First-principles data

Cu4 Ru1 (R-3m)
functional: GGA-PBEsol
formation energy from the elements: 0.14 eV per atom